Calculated properties

- gaseous MoSF⁻, quintet, anion of: fluorosulfidomolybdenum: B2GP-PLYP-D3(BJ)//ωB97X-D3(BJ) (remark: a ground state's spin is unsure) Eel(S = 1) − Eel(S = 2) 0.02 eV
- gaseous MoCl2(NMe2)⁻, quintet, anion of: dichloro(dimethylamido)molybdenum: r2SCAN-D4//ωB97X-D3(BJ) Eel(S = 1) − Eel(S = 2) 0.38 eV
- gaseous V(NMe2), name: (dimethylamido)vanadium: PBE0-D3(BJ)//ωB97X-D3(BJ) (remark: the triplet is spin-contaminated, so the true gap may differ much) Eel(S = 1) − Eel(S = 2) 0.69 eV
- gaseous MoCl2(CO), name: carbonyldichloromolybdenum: r2SCAN-D4//ωB97X-D3(BJ) (remark: a ground state's spin is unsure) Eel(S = 1) − Eel(S = 2) 0.00 eV